DFT results

[r2SCAN on r2SCAN+rVV10 geometries] Si3N4(10-10) (β phase, NH2: 4.5 nm⁻², NH: 4.5 nm⁻²), Cl atom (bonded to Zr; one of 2 alike) of intact adsorbed ZrCl4, at a coverage of 0.76/nm²: net Bader charge of the chlorine atom in the ground state = -0.61 e, final-state partial charge on Cl from Bader analysis, including the charge of the core hole = 0.07 e, screening electrons gained by the adsorbate with the core hole (Bader count, which overstates charge transfer) = 0.19
[r2SCAN on r2SCAN+rVV10 geometries] TiN(111) with NH adsorbed at 100% of the lattice positions that the next N atoms would occupy, Cl atom (in AlCl2; bonded to Al; accepting an H bond from N; one of 2 alike) of the adsorbed product of the step N-H* + AlCl3 → N-AlCl2* + HCl, at a coverage of 1.08/nm² (remark: an idealized termination; the product may have lower forms): net Bader charge of the chlorine atom in the ground state = -0.81 e, final-state partial charge on Cl from Bader analysis, including the charge of the core hole = -0.03 e, screening electrons gained by the adsorbate with the core hole (Bader count, which overstates charge transfer) = 0.27, max–min spread in initial-state Cl 2p3/2 chemical shifts among like atoms = 0.13 eV
[r2SCAN on r2SCAN+rVV10 geometries] hydroxylated wurtzite ZnO(0001), with 5.6 bridging OH per nm², Cl atom (in AlCl2; bonded to Al, and to Zn of the surface) of reacted AlCl3 (split into AlCl2 (on O and Zn) and Cl (on Zn)), coverage 0.92 per nm² (remark: the slab has an unscreened polarization field; other products may be lower): net Bader charge of the chlorine atom in the ground state = -0.76 e, final-state partial charge on Cl from Bader analysis, including the charge of the core hole = -0.01 e, screening electrons gained by the adsorbate with the core hole (Bader count, which overstates charge transfer) = 0.20
[r²SCAN] monoclinic ZrO2 (P2_1/c), Cl–Hf complex (ClO–HfZr), charge +1, on the O site with 3 Zr at 2.05 to 2.16 Å, atom: Cl with 1 Hf at 2.42 Å, 4 Zr at 2.43 to 3.30 Å and 9 O at 2.65 to 3.07 Å, part of the defect: net Bader charge on Cl in the ground state = -0.68 e
[r2SCAN on r2SCAN+rVV10 geometries] bare bixbyite In2O3(111), Cl atom (in ClF; bonded to F, and to O of the surface) of reacted ClF3 (split into ClF2 (on In and O) and F (on In)), coverage 0.56 per nm² (remark: other products may be lower; less sure, as electrons probably drifted into a level that the hole pulls down): final-state partial charge on Cl from Bader analysis, including the charge of the core hole = 1.06 e, screening electrons gained by the adsorbate with the core hole (Bader count, which overstates charge transfer) = 0.92
[r2SCAN on r2SCAN+rVV10 geometries] pristine monoclinic HfO2(001), Cl atom (in Cl4Ta; bonded to Ta, and to Hf of the surface; one of 2 alike) of reacted TaCl5 (split into Cl4Ta (on Hf and O) and Cl (on Hf)), at a coverage of 0.95/nm² (remark: the surface is metastable, as it has a lower form; other products may be lower): net Bader charge of the chlorine atom in the ground state = -0.59 e, final-state partial charge on Cl from Bader analysis, including the charge of the core hole = 0.06 e, screening electrons gained by the adsorbate with the core hole (Bader count, which overstates charge transfer) = 0.21, max–min spread in initial-state Cl 2p3/2 chemical shifts among like atoms = 0.17 eV
[r2SCAN on r2SCAN+rVV10 geometries] clean Cu(111) surface, Cl atom (bonded to 2 Al) of intact adsorbed Al2Cl6, at a coverage of 1.14/nm² (remark: partly dissociated, with a bond stretched by over 18%; at best metastable, as a reacted form is lower): net Bader charge of the chlorine atom in the ground state = -0.84 e, final-state partial charge on Cl from Bader analysis, including the charge of the core hole = -0.11 e, screening electrons gained by the adsorbate with the core hole (Bader count, which overstates charge transfer) = 0.65
[r2SCAN on r2SCAN+rVV10 geometries] Si0.5Ge0.5(100)(2×1) surface with one hydrogen atom bonded to each end of every dimer, Cl atom (in Cl3In; bonded to In, and to Si of the surface) of reacted InCl3 (inserted into a surface Ge-Si bond), at a coverage of 0.82/nm² (remark: one random arrangement of the alloy; other products may be lower): net Bader charge of the chlorine atom in the ground state = -0.73 e, final-state partial charge on Cl from Bader analysis, including the charge of the core hole = -0.04 e, screening electrons gained by the adsorbate with the core hole (Bader count, which overstates charge transfer) = 0.28
[r2SCAN on r2SCAN+rVV10 geometries] H/Si(110) (1 ML, one H on each top Si), Cl atom (bonded to Si of the surface) of reacted ClF3 (split into Cl (on Si) and 3 × F (on Si)), at a coverage of 0.80/nm² (remark: other products may be lower): net Bader charge of the chlorine atom in the ground state = -0.77 e, final-state partial charge on Cl from Bader analysis, including the charge of the core hole = -0.07 e, screening electrons gained by the adsorbate with the core hole (Bader count, which overstates charge transfer) = 0.27
[r2SCAN on r2SCAN+rVV10 geometries] clean Pd(111) surface, Cl atom (in Cl2Si; bonded to Si; one of 2 alike) of reacted SiH2Cl2 (split into Cl2Si (on Pd) and 2 × H (on Pd)), at a coverage of 0.95/nm² (remark: other products may be lower): net Bader charge of the chlorine atom in the ground state = -0.72 e, final-state partial charge on Cl from Bader analysis, including the charge of the core hole = -0.06 e, screening electrons gained by the adsorbate with the core hole (Bader count, which overstates charge transfer) = 0.72, max–min spread in initial-state Cl 2p3/2 chemical shifts among like atoms = 0.27 eV
[r2SCAN on r2SCAN+rVV10 geometries] amorphous SiO2 with 2.1 OSiMe3 and 2.1 OH per nm², Cl atom (bonded to Hf; Cl-Hf 2.40 Å; one of 2 alike) of intact adsorbed HfCl4, coverage 0.69 per nm² (remark: one small patch, and a learned potential made the glass; the surface is metastable, as it has a lower form): net Bader charge of the chlorine atom in the ground state = -0.66 e, final-state partial charge on Cl from Bader analysis, including the charge of the core hole = 0.06 e, screening electrons gained by the adsorbate with the core hole (Bader count, which overstates charge transfer) = 0.11
[r2SCAN on r2SCAN+rVV10 geometries] clean Ir(111) surface, Cl atom (bonded to W) of intact adsorbed WOCl4, at a coverage of 0.98/nm² (remark: partly dissociated, with a bond stretched by over 18%; at best metastable, as a reacted form is lower): net Bader charge of the chlorine atom in the ground state = -0.48 e